Calculated properties

r2SCAN gives SmPt₃B [P4mm, No. 99] an E_f of -1.00 eV atom⁻¹.
r2SCAN predicts that NiAs-type CuSn [P63/mmc] has a r2SCAN resistivity of a square wire of width 8 nm at 300 K of 17.1 μΩ cm.
r2SCAN+rVV10 predicts that Na3YCl6 [R-3] has an E_f of -2.36 eV atom⁻¹.
r2SCAN gives KIn(SeO4)2 [R-3] a computed band gap of 3.69 eV.
r2SCAN gives NaNO [P-1] a net spin moment of 0.00 μ_B/atom.
PBEsol with the coupling to phonons predicts that LiPdTl₂ [Fm-3m, No. 225] has a linear specific heat coefficient of 4.66 mJ/(mol K²).
r2SCAN predicts that LiAgSb [F-43m, No. 216] has a net spin moment of 0.00 μ_B/atom.
r2SCAN predicts that CaNi₃Zn₂ [P-62m, No. 189] has a computed band gap of 0.00 eV.
r2SCAN predicts that LuBeF₅ [Pnma, No. 62] has a V/N of 14.6 Å^3/atom.
the Bethe-Salpeter equation (on r2SCAN's bands) gives BaGa₄O₇ [C2/c, No. 15] (gap: G0W0) a BSE binding energy of the lowest singlet exciton of 0.544 eV, an E(first bright exciton) − E(S1) of 0.000 meV and an energy difference ΔE between the first non-dark singlet state and the lowest singlet state of 0.000 meV.
r2SCAN predicts that NaPdH₃ [Pm-3m, No. 221] has a V/N of 9.2 Å^3/atom.
r2SCAN predicts that SrPd₂P₂ [I4/mmm, No. 139] has an electrical resistivity at 300 K of 23.6 μΩ cm.
r2SCAN predicts that CsVTeO₆ [C2, No. 5] has a static k value of 27.9.
r2SCANh predicts that gamma-MoC [P-6m2] has a ρ of 8.76 g cm⁻³. When MoC (P-6m2) is measured, the density is 8.774 g/cm³ (WC type, 298 K, theoretical, from lattice constants).
r2SCAN predicts that Li2GeI4 [Cmcm] (no spin) has a ρ of 4.36 g cm⁻³ and a cohesive energy per atom of 2.61 eV atom⁻¹.
r2SCAN+rVV10 predicts that Rb₄(N₃)₃I [I4/mmm, No. 139] (remark: with a line 81% as strong at 192 cm⁻¹) has a frequency of the most intense Raman mode in the 120–400 cm⁻¹ range of 162 cm-1.